Relaxed structures from a DFT study of interstitial N at the coincidence interface of tetragonal MoSi2(110) with TiN(001)

They can include metastable forms and reference structures, such as a clean host or a free molecule. Learned potentials proposed many of the starting structures, and made any amorphous part.

A slab (Mo36N49Si72Ti48), relaxed in r2SCAN with the first 42 atoms held:
205
Lattice="9.0347 0 0 -2.2909 11.755 0 0 0 33.37" pbc="T T F"
N 0.235 2.967 12.846
N 6.382 5.885 12.843
N 3.549 8.816 12.843
N 0.661 11.734 12.846
Ti 1.741 4.432 12.917
N 0.354 5.9 12.868
N 3.402 5.889 12.88
Ti 1.939 7.334 12.92
Ti -1.043 7.367 12.92
N 0.542 8.801 12.868
N 6.528 8.812 12.88
Ti -0.845 10.269 12.917
Ti 4.832 4.366 12.992
Ti 7.868 4.489 12.969
Ti 2.062 10.212 12.969
Ti 5.098 10.335 12.992
Ti 4.453 1.366 13.128
Ti 7.769 1.58 13.128
N 3.169 2.985 13.073
N 6.285 2.974 13.062
N -2.274 11.716 13.073
N 3.646 11.727 13.062
Ti 4.965 7.35 13.192
Ti 1.593 1.473 13.319
Si 2.808 0.728 15.532
Si 0.379 2.218 15.532
Mo 2.753 3.388 15.46
Mo 7.155 3.435 15.546
Si 0.463 4.778 15.491
Si 2.681 6.053 15.543
Si 7.25 8.648 15.543
Si 0.433 9.923 15.491
Mo -1.858 11.313 15.46
Mo 2.775 11.266 15.546
Si 4.943 4.86 15.604
Si 7.207 6.079 15.554
Si 2.724 8.622 15.554
Si 4.988 9.841 15.604
Si 7.232 0.849 15.675
Si 4.99 2.097 15.675
Mo 0.448 7.35 15.706
Mo 4.965 7.35 15.801
N 7.196 7.333 5.413
N 1.592 1.468 6.525
N 1.787 4.386 6.528
N 4.802 4.411 6.548
N 7.803 4.407 6.533
N -0.946 7.355 6.492
N 1.961 7.353 6.544
N -0.872 10.29 6.542
N 2.144 10.317 6.519
N 5.151 10.293 6.548
N 4.616 1.481 6.564
N 7.616 1.47 6.562
Ti 6.363 5.896 6.577
N 4.856 7.332 6.573
Ti 6.511 8.795 6.582
Ti 0.007 0.007 6.726
Ti 3.019 0.034 6.716
Ti 6.017 0.004 6.734
Ti 0.171 2.921 6.715
Ti 3.183 2.926 6.731
Ti 6.199 2.932 6.729
Ti 0.437 5.841 6.703
Ti 3.385 5.881 6.714
Ti 3.541 8.824 6.712
Ti 0.619 8.891 6.697
N 0.001 0.008 8.724
N 3.009 0.008 8.705
N 6.022 0.005 8.737
Ti 1.596 1.474 8.709
N 0.178 2.941 8.703
N 3.19 2.934 8.73
N 6.209 2.943 8.734
Ti 1.786 4.415 8.736
Ti 7.79 4.416 8.703
N 0.357 5.878 8.672
N 3.38 5.88 8.697
N 6.38 5.879 8.655
Ti 1.943 7.337 8.726
Ti -1.074 7.358 8.69
Ti 4.983 7.354 8.677
N 0.542 8.827 8.669
N 3.55 8.822 8.693
N 6.551 8.822 8.664
Ti -0.907 10.266 8.725
Ti 2.133 10.298 8.718
Ti 4.628 1.484 8.766
Ti 7.61 1.468 8.76
Ti 4.792 4.41 8.751
Ti 5.147 10.286 8.752
Ti 0.007 0.023 10.84
Ti 3.003 0.035 10.815
Ti 0.184 2.909 10.813
Ti 3.182 2.917 10.839
Ti 0.355 5.873 10.775
Ti 3.425 5.906 10.824
Ti 6.378 5.894 10.823
N 1.956 7.346 10.841
N 4.969 7.35 10.839
N -1.061 7.355 10.816
Ti 0.537 8.825 10.774
Ti 3.56 8.814 10.817
Ti 6.511 8.792 10.834
N -0.892 10.286 10.848
Ti 6.005 0.016 10.874
N 1.593 1.471 10.876
N 4.604 1.48 10.938
N 7.619 1.468 10.935
Ti 6.226 2.939 10.871
N 1.79 4.411 10.855
N 4.796 4.397 10.889
N 7.803 4.411 10.86
N 2.131 10.294 10.867
N 5.143 10.305 10.888
Si 6.106 0.144 17.829
Si 1.581 0.163 17.77
Mo 3.84 1.459 17.797
Mo 8.381 1.487 17.798
Si 1.604 2.782 17.77
Si 6.115 2.802 17.829
Si -0.692 4.096 17.78
Si 3.816 4.073 17.779
Mo 1.576 5.361 17.829
Si -0.676 6.699 17.824
Si 1.571 8.002 17.824
Mo -0.681 9.34 17.828
Si 1.587 10.605 17.779
Si 6.114 10.628 17.779
Mo 6.101 5.363 17.86
Si 3.818 6.7 17.87
Si 6.112 8.001 17.87
Mo 3.828 9.338 17.86
Si 2.729 0.821 20.084
Si 7.254 0.83 20.085
Si 0.456 2.125 20.084
Si 4.966 2.117 20.085
Mo 2.716 3.422 20.071
Mo 7.238 3.423 20.08
Si 0.46 4.739 20.078
Si 4.975 4.741 20.083
Si 2.691 6.033 20.094
Si 7.216 6.04 20.095
Mo 0.447 7.351 20.09
Mo 4.964 7.351 20.102
Si 2.712 8.662 20.095
Si 7.237 8.669 20.094
Si 0.433 9.962 20.078
Si 4.954 9.96 20.083
Mo -1.822 11.28 20.071
Mo 2.69 11.278 20.08
Si 1.588 0.163 22.346
Si 6.106 0.163 22.346
Mo 3.85 1.473 22.34
Mo 8.369 1.473 22.34
Si 1.596 2.783 22.346
Si 6.113 2.783 22.346
Si -0.683 4.08 22.348
Si 3.833 4.079 22.346
Mo 1.579 5.389 22.343
Mo 6.097 5.389 22.344
Mo -0.686 9.312 22.343
Mo 3.831 9.313 22.344
Si 1.576 10.621 22.348
Si 6.095 10.623 22.346
Si -0.673 6.701 22.353
Si 3.843 6.701 22.355
Si 1.566 8 22.353
Si 6.085 8.001 22.355
Si 2.739 0.829 24.63
Si 7.257 0.83 24.63
Si 0.444 2.117 24.63
Si 4.961 2.117 24.63
Mo 2.715 3.432 24.588
Mo 7.232 3.432 24.588
Si 0.469 4.747 24.633
Si 4.986 4.747 24.632
Si 2.691 6.035 24.633
Si 7.209 6.035 24.632
Mo 0.446 7.351 24.591
Mo 4.964 7.351 24.591
Si 2.718 8.667 24.632
Si 7.236 8.667 24.633
Si 0.423 9.954 24.633
Si 4.941 9.955 24.632
Mo -1.822 11.269 24.588
Mo 2.695 11.269 24.588
Mo 3.85 1.473 26.781
Mo 8.368 1.473 26.781
Mo 1.58 5.391 26.784
Mo 6.098 5.391 26.782
Mo -0.688 9.31 26.784
Mo 3.829 9.311 26.782
Si 1.564 0.157 26.866
Si 6.082 0.157 26.866
Si 1.619 2.789 26.866
Si 6.137 2.79 26.866
Si -0.706 4.074 26.867
Si 3.811 4.074 26.867
Si -0.65 6.708 26.867
Si 3.867 6.708 26.868
Si 1.543 7.993 26.867
Si 6.06 7.993 26.868
Si 1.599 10.627 26.867
Si 6.116 10.627 26.867

A slab (Mo36N49Si72Ti48), relaxed in r2SCAN with the first 42 atoms held:
205
Lattice="9.0347 0 0 -2.2909 11.755 0 0 0 33.37" pbc="T T F"
N 0.235 2.967 12.846
N 6.382 5.885 12.843
N 3.549 8.816 12.843
N 0.661 11.734 12.846
Ti 1.741 4.432 12.917
N 0.354 5.9 12.868
N 3.402 5.889 12.88
Ti 1.939 7.334 12.92
Ti -1.043 7.367 12.92
N 0.542 8.801 12.868
N 6.528 8.812 12.88
Ti -0.845 10.269 12.917
Ti 4.832 4.366 12.992
Ti 7.868 4.489 12.969
Ti 2.062 10.212 12.969
Ti 5.098 10.335 12.992
Ti 4.453 1.366 13.128
Ti 7.769 1.58 13.128
N 3.169 2.985 13.073
N 6.285 2.974 13.062
N -2.274 11.716 13.073
N 3.646 11.727 13.062
Ti 4.965 7.35 13.192
Ti 1.593 1.473 13.319
Si 2.808 0.728 15.532
Si 0.379 2.218 15.532
Mo 2.753 3.388 15.46
Mo 7.155 3.435 15.546
Si 0.463 4.778 15.491
Si 2.681 6.053 15.543
Si 7.25 8.648 15.543
Si 0.433 9.923 15.491
Mo -1.858 11.313 15.46
Mo 2.775 11.266 15.546
Si 4.943 4.86 15.604
Si 7.207 6.079 15.554
Si 2.724 8.622 15.554
Si 4.988 9.841 15.604
Si 7.232 0.849 15.675
Si 4.99 2.097 15.675
Mo 0.448 7.35 15.706
Mo 4.965 7.35 15.801
N 4.903 6.539 5.381
N 4.971 7.465 6.421
N 1.588 1.475 6.534
N 1.784 4.414 6.535
N 7.791 4.411 6.528
N -1.058 7.359 6.514
N 1.961 7.358 6.521
N -0.868 10.307 6.532
N 2.12 10.31 6.527
N 4.605 1.466 6.581
N 7.616 1.475 6.574
N 4.763 4.3 6.645
Ti 6.361 5.848 6.571
Ti 3.402 5.859 6.571
N 5.149 10.321 6.558
Ti 0.001 0.03 6.745
Ti 0.169 2.929 6.719
Ti 3.186 2.918 6.748
Ti 0.362 5.882 6.674
Ti 0.543 8.825 6.689
Ti 3.523 8.903 6.701
Ti 6.621 8.905 6.698
Ti 0.7 11.751 6.72
Ti 6.034 0.033 6.75
Ti 6.195 2.921 6.756
Ti 4.973 7.347 8.642
N 0.003 0.013 8.741
N 3 0.002 8.708
Ti 1.597 1.489 8.722
N 0.176 2.944 8.705
N 3.189 2.938 8.742
Ti 1.785 4.412 8.731
Ti 4.784 4.416 8.746
Ti 7.786 4.409 8.712
N 0.36 5.881 8.653
N 3.379 5.88 8.655
N 6.377 5.875 8.651
Ti -1.075 7.343 8.699
Ti 1.97 7.339 8.698
N 0.541 8.821 8.664
N 3.554 8.819 8.685
N 6.556 8.825 8.687
Ti -0.9 10.278 8.736
Ti 2.156 10.305 8.718
Ti 5.133 10.282 8.75
N 6.024 0.014 8.752
Ti 4.608 1.474 8.782
Ti 7.613 1.469 8.78
N 6.202 2.938 8.753
Ti 3.006 0.034 10.82
Ti 0.185 2.922 10.812
N 1.791 4.42 10.849
Ti 0.352 5.878 10.77
Ti 3.422 5.91 10.831
Ti 6.375 5.894 10.824
N 1.956 7.343 10.829
N 4.963 7.344 10.805
N -1.058 7.358 10.829
Ti 0.543 8.825 10.782
Ti 3.554 8.809 10.805
Ti 6.51 8.791 10.81
Ti 0.017 0.038 10.851
Ti 5.995 0.01 10.884
N 1.593 1.473 10.886
N 4.605 1.48 10.947
N 7.617 1.469 10.944
Ti 3.172 2.911 10.85
Ti 6.223 2.935 10.888
N 4.791 4.398 10.89
N 7.797 4.413 10.862
N -0.89 10.288 10.854
N 2.128 10.291 10.865
N 5.143 10.308 10.89
Si 6.105 0.144 17.829
Si 1.581 0.163 17.77
Mo 3.839 1.459 17.798
Mo 8.38 1.486 17.798
Si 1.604 2.782 17.77
Si 6.114 2.801 17.829
Si -0.693 4.096 17.78
Si 3.815 4.073 17.779
Mo 1.576 5.361 17.829
Si -0.676 6.699 17.824
Si 1.57 8.002 17.824
Mo -0.682 9.339 17.829
Si 1.586 10.605 17.779
Si 6.114 10.627 17.779
Mo 6.101 5.362 17.86
Si 3.817 6.699 17.87
Si 6.112 8.001 17.871
Mo 3.828 9.338 17.86
Si 2.728 0.821 20.084
Si 7.253 0.829 20.085
Si 0.455 2.125 20.084
Si 4.965 2.116 20.085
Mo 2.715 3.421 20.071
Mo 7.237 3.422 20.08
Si 0.46 4.739 20.078
Si 4.974 4.741 20.083
Si 2.69 6.032 20.095
Si 7.216 6.039 20.095
Mo 0.446 7.35 20.09
Mo 4.964 7.35 20.102
Si 2.712 8.661 20.095
Si 7.237 8.668 20.095
Si 0.433 9.962 20.079
Si 4.953 9.959 20.083
Mo -1.823 11.279 20.071
Mo 2.69 11.278 20.08
Si 1.587 0.163 22.346
Si 6.105 0.163 22.346
Mo 3.849 1.473 22.34
Mo 8.368 1.473 22.34
Si 1.595 2.783 22.346
Si 6.112 2.783 22.346
Si -0.684 4.08 22.348
Si 3.832 4.078 22.346
Mo 1.578 5.389 22.343
Mo 6.096 5.388 22.344
Mo -0.687 9.312 22.343
Mo 3.83 9.312 22.344
Si 1.575 10.621 22.348
Si 6.094 10.622 22.346
Si -0.674 6.701 22.353
Si 3.842 6.7 22.355
Si 1.565 8 22.353
Si 6.084 8 22.355
Si 2.738 0.829 24.63
Si 7.256 0.829 24.631
Si 0.443 2.117 24.63
Si 4.96 2.117 24.631
Mo 2.713 3.432 24.588
Mo 7.231 3.432 24.589
Si 0.468 4.747 24.633
Si 4.985 4.746 24.632
Si 2.69 6.034 24.633
Si 7.208 6.034 24.632
Mo 0.445 7.35 24.591
Mo 4.963 7.35 24.591
Si 2.717 8.666 24.632
Si 7.235 8.667 24.633
Si 0.422 9.954 24.633
Si 4.94 9.954 24.632
Mo -1.823 11.269 24.588
Mo 2.694 11.269 24.589
Mo 3.849 1.473 26.781
Mo 8.366 1.473 26.781
Mo 1.579 5.391 26.784
Mo 6.096 5.39 26.783
Mo -0.69 9.31 26.784
Mo 3.828 9.31 26.783
Si 1.563 0.157 26.866
Si 6.08 0.157 26.866
Si 1.618 2.789 26.866
Si 6.135 2.789 26.866
Si -0.708 4.074 26.867
Si 3.81 4.074 26.867
Si -0.652 6.708 26.868
Si 3.866 6.708 26.868
Si 1.541 7.993 26.868
Si 6.059 7.993 26.868
Si 1.597 10.627 26.867
Si 6.114 10.627 26.867

A slab (Mo36N49Si72Ti48), relaxed in r2SCAN with the first 42 atoms held:
205
Lattice="9.0347 0 0 -2.2909 11.755 0 0 0 33.37" pbc="T T F"
N 0.235 2.967 12.846
N 6.382 5.885 12.843
N 3.549 8.816 12.843
N 0.661 11.734 12.846
Ti 1.741 4.432 12.917
N 0.354 5.9 12.868
N 3.402 5.889 12.88
Ti 1.939 7.334 12.92
Ti -1.043 7.367 12.92
N 0.542 8.801 12.868
N 6.528 8.812 12.88
Ti -0.845 10.269 12.917
Ti 4.832 4.366 12.992
Ti 7.868 4.489 12.969
Ti 2.062 10.212 12.969
Ti 5.098 10.335 12.992
Ti 4.453 1.366 13.128
Ti 7.769 1.58 13.128
N 3.169 2.985 13.073
N 6.285 2.974 13.062
N -2.274 11.716 13.073
N 3.646 11.727 13.062
Ti 4.965 7.35 13.192
Ti 1.593 1.473 13.319
Si 2.808 0.728 15.532
Si 0.379 2.218 15.532
Mo 2.753 3.388 15.46
Mo 7.155 3.435 15.546
Si 0.463 4.778 15.491
Si 2.681 6.053 15.543
Si 7.25 8.648 15.543
Si 0.433 9.923 15.491
Mo -1.858 11.313 15.46
Mo 2.775 11.266 15.546
Si 4.943 4.86 15.604
Si 7.207 6.079 15.554
Si 2.724 8.622 15.554
Si 4.988 9.841 15.604
Si 7.232 0.849 15.675
Si 4.99 2.097 15.675
Mo 0.448 7.35 15.706
Mo 4.965 7.35 15.801
N 5.088 9.524 5.412
N 1.605 1.484 6.522
N 1.77 4.409 6.54
N 7.797 4.406 6.533
N -1.06 7.354 6.528
N 1.958 7.356 6.527
N -0.88 10.3 6.53
N 2.139 10.3 6.523
N 5.153 10.406 6.493
N 4.596 1.487 6.562
N 7.617 1.492 6.576
N 4.782 4.393 6.565
N 4.936 7.231 6.577
Ti 3.575 8.81 6.572
Ti 6.544 8.796 6.575
Ti 3.011 0.005 6.717
Ti 0.059 0.085 6.737
Ti 3.172 2.922 6.736
Ti 0.183 2.957 6.725
Ti 6.212 2.958 6.748
Ti 0.346 5.861 6.689
Ti 3.37 5.856 6.709
Ti 6.371 5.853 6.708
Ti 0.545 8.834 6.676
Ti 5.987 0.077 6.75
N 0.002 0.012 8.732
N 3.008 0 8.703
N 6.021 0.004 8.747
Ti 1.586 1.468 8.714
N 0.182 2.942 8.714
N 3.181 2.932 8.735
Ti 1.784 4.422 8.746
Ti 7.799 4.403 8.724
N 0.355 5.881 8.665
N 3.377 5.879 8.693
N 6.376 5.876 8.689
Ti 1.953 7.342 8.712
Ti -1.067 7.358 8.713
Ti 4.967 7.369 8.665
N 0.54 8.824 8.653
N 3.553 8.822 8.652
N 6.554 8.819 8.659
Ti -0.909 10.269 8.723
Ti 2.156 10.292 8.701
Ti 5.147 10.283 8.733
Ti 4.626 1.482 8.767
Ti 7.6 1.46 8.767
N 6.207 2.945 8.751
Ti 4.781 4.403 8.762
Ti 0.008 0.023 10.836
Ti 3.003 0.031 10.815
Ti 0.187 2.914 10.818
Ti 3.182 2.918 10.85
Ti 0.356 5.879 10.779
Ti 3.418 5.904 10.823
Ti 6.373 5.891 10.818
N 1.956 7.348 10.833
N 4.964 7.349 10.831
N -1.061 7.358 10.832
Ti 0.541 8.83 10.771
Ti 3.554 8.809 10.822
Ti 6.512 8.794 10.833
N -0.892 10.286 10.848
Ti 5.997 0.006 10.868
N 1.596 1.472 10.878
N 4.604 1.479 10.939
N 7.619 1.467 10.938
Ti 6.221 2.934 10.881
N 1.788 4.412 10.857
N 4.79 4.393 10.897
N 7.802 4.41 10.87
N 2.13 10.29 10.859
N 5.139 10.301 10.869
Si 6.106 0.145 17.829
Si 1.581 0.164 17.77
Mo 3.839 1.46 17.797
Mo 8.38 1.488 17.797
Si 1.604 2.783 17.77
Si 6.114 2.803 17.829
Si -0.692 4.097 17.78
Si 3.815 4.074 17.779
Mo 1.576 5.362 17.829
Si -0.676 6.7 17.824
Si 1.57 8.002 17.824
Mo -0.682 9.341 17.828
Si 1.587 10.606 17.78
Si 6.114 10.628 17.779
Mo 6.101 5.363 17.86
Si 3.817 6.7 17.87
Si 6.111 8.001 17.87
Mo 3.828 9.339 17.86
Si 2.729 0.822 20.084
Si 7.253 0.831 20.085
Si 0.455 2.126 20.084
Si 4.965 2.118 20.085
Mo 2.715 3.423 20.071
Mo 7.237 3.424 20.08
Si 0.46 4.74 20.078
Si 4.974 4.742 20.083
Si 2.69 6.034 20.094
Si 7.216 6.041 20.095
Mo 0.446 7.352 20.09
Mo 4.964 7.352 20.102
Si 2.712 8.663 20.095
Si 7.237 8.67 20.094
Si 0.433 9.963 20.078
Si 4.953 9.961 20.083
Mo -1.823 11.281 20.071
Mo 2.69 11.28 20.08
Si 1.587 0.165 22.346
Si 6.105 0.164 22.346
Mo 3.849 1.475 22.34
Mo 8.368 1.474 22.34
Si 1.595 2.784 22.346
Si 6.112 2.785 22.346
Si -0.684 4.082 22.348
Si 3.832 4.08 22.346
Mo 1.578 5.391 22.343
Mo 6.096 5.39 22.344
Mo -0.687 9.314 22.343
Mo 3.83 9.314 22.344
Si 1.575 10.623 22.348
Si 6.094 10.624 22.346
Si -0.674 6.703 22.353
Si 3.842 6.702 22.355
Si 1.565 8.002 22.353
Si 6.084 8.002 22.355
Si 2.739 0.831 24.63
Si 7.256 0.831 24.63
Si 0.443 2.119 24.63
Si 4.96 2.119 24.631
Mo 2.713 3.434 24.588
Mo 7.231 3.434 24.589
Si 0.468 4.749 24.633
Si 4.985 4.748 24.632
Si 2.69 6.036 24.633
Si 7.208 6.037 24.632
Mo 0.445 7.353 24.591
Mo 4.963 7.353 24.591
Si 2.717 8.668 24.632
Si 7.235 8.669 24.633
Si 0.423 9.956 24.633
Si 4.94 9.957 24.632
Mo -1.823 11.271 24.588
Mo 2.694 11.271 24.588
Mo 3.849 1.476 26.781
Mo 8.366 1.475 26.781
Mo 1.579 5.393 26.784
Mo 6.096 5.393 26.782
Mo -0.69 9.313 26.784
Mo 3.828 9.313 26.782
Si 1.563 0.159 26.866
Si 6.08 0.159 26.866
Si 1.618 2.792 26.866
Si 6.136 2.792 26.866
Si -0.708 4.076 26.867
Si 3.81 4.076 26.867
Si -0.652 6.71 26.868
Si 3.866 6.71 26.868
Si 1.542 7.995 26.868
Si 6.059 7.995 26.868
Si 1.597 10.63 26.867
Si 6.115 10.63 26.867
